DFT results

## orthorhombic La₃SnN [Imm2]
DFT-HSE06 results
remark: doubtful: it includes the strain energy of another functional's geometry
E_f: -0.92 eV per atom

## orthorhombic TiCoIrAl [Pmmm]
DFT-r2SCAN results
E_f: -0.80 eV per atom

## trigonal MnTaGaC [P-3m1]
DFT-PBEsol results
E_f: -0.37 eV per atom

## hexagonal KAgTe [P6₃/mmc]
SevenNet-l3i5 (machine-learned potential) results
E_f: -0.66 eV per atom

## trigonal Ca₂SnSe₃ [P-3m1]
DFT (LDA) results
E_f: -1.51 eV per atom

## orthorhombic BaCaZnAs₂ [Cmc2₁]
DFT-r2SCAN results
E_f: -1.20 eV per atom

## V4CN3 [P2/m]
BEEF-vdW results
E_f: -0.83 eV per atom

## tetragonal ScIr₂In [P4/mmm]
DFT-r2SCAN results
E_f: -0.74 eV per atom

## hexagonal Ti₂AgCuAl₂ [P-6m2]
r²SCAN+SOC results
E_f: -0.23 eV per atom

## hexagonal NaBeSb [P6₃/mmc]
MS0 results
E_f: -0.23 eV per atom

## orthorhombic KMg₃ZnPAs₂ [Pmm2]
PET-OMat-S+D3(BJ) (machine-learned potential) results
E_f: -0.55 eV per atom

## BaMnSO [P21/m]
DFT-HSE06 results
E_f: -2.10 eV per atom

## monoclinic HfZrTa₂Si₂ [Cm]
optB88-vdW results
remark: doubtful: it includes the strain energy of another functional's geometry
E_f: -0.58 eV per atom

## CuGePS [R3m]
DFT-HSE06 results
E_f: -0.30 eV per atom

## tetragonal InAl₃P₄ [I-42m]
WC results
remark: doubtful: it includes the strain energy of another functional's geometry
E_f: -0.50 eV per atom

## monoclinic In₃SbS₃ [Cm]
optB86b-vdW results
remark: doubtful: it includes the strain energy of another functional's geometry
E_f: -0.40 eV per atom